Simulation summary

Compound	Space group	System	Theory	Remark	Result
SnGeTe3	P-31m	(0001) biaxial strain, ε = -2%	r2SCAN+rVV10	-	average DOS within approximately ±0.2 eV of the Fermi level 0.329 states/eV per atom; E_strain 6.476 meV/atom; average of the two in-plane principal stresses (tension taken as positive) -1.592 GPa
CS2	Pnma	-	LDA	doubtful: it includes the strain energy of another functional's geometry	formation enthalpy 0.4 eV/atom
Gd3CdO	R-3m	-	PBEsol+U	-	net spin moment 0.0 μB/atom
WO2	Fm-3m	-	rMS-RPBEl	-	average DOS within approximately ±0.2 eV of the Fermi level 1.534 states/eV per atom; mean magnitude of the group velocity on the Fermi surface 2.016 10⁵ m/s; ΔE relative to the rutile structure 535.4 meV/atom